Calculated properties

Task: estimate the mBJ result for KTlO2 (space group P-3m1).
Answer: harmonic mean of the directional hole effective masses 1.490 m0

Task: estimate the HSE06 result for CuLi₃Cl₄ (space group I4̄2m) (remark: doubtful).
Answer: harmonic mean of the directional hole effective masses 5.847 m0

Q: What does r2SCAN give for HfSiC₂ (space group P6₃mc)?
A: The harmonic mean of the directional hole effective masses is 0.503 m0, the G_VRH is 64.77 GPa, the Hill Young's modulus E_H is 173.0 GPa, the C11 is 298.3 GPa and the C12 is 99.24 GPa.

Q: What does PBEsol give for Ti2SnO6 (space group Ima2) (remark: doubtful)?
A: The harmonic mean of the directional hole effective masses is 4.745 m0.

Q: What does LDA give for KInP2S6 (space group Imm2)?
A: The harmonic mean of the directional hole effective masses is 0.658 m0 and the enthalpy of mixing ΔH_mix from the Immm end members InPS₃ and KPS₃ is -1.779 meV atom⁻¹.

Q: What does PBEsol give for GaNbO4 (space group F-43m) (remark: doubtful)?
A: The harmonic mean of the directional hole effective masses is 3.776 m0.

Q: What does PBEsol give for AgGaCl4 (space group I-4) (remark: doubtful: two programs disagree under PBEsol)?
A: The harmonic mean of the directional hole effective masses is 7.568 m0.

Task: estimate the BEEF-vdW result for In2SnGeTe6 (space group P31m) (remark: doubtful: the gap is so narrow that the bands may be inverted).
Answer: harmonic mean of the directional hole effective masses 0.281 m0

Task: estimate the rSCAN result for PbRhTiLi (space group F4̄3m).
Answer: harmonic mean of the directional hole effective masses 0.862 m0

Q: What does r2SCAN give for SnHfSi2O8 (space group C2/m)?
A: The harmonic mean of the directional hole effective masses is 1.549 m0.

Task: estimate the LDA result for ScRbSe₂ (space group R3̄m).
Answer: harmonic mean of the directional hole effective masses 0.346 m0, G_VRH 29.28 GPa, Hill Young's modulus E_H 73.13 GPa, C11 86.89 GPa and C12 25.12 GPa

Task: estimate the LDA result for PbAg₂SiS₂Se₂ (space group Fmm2).
Answer: harmonic mean of the directional hole effective masses 0.578 m0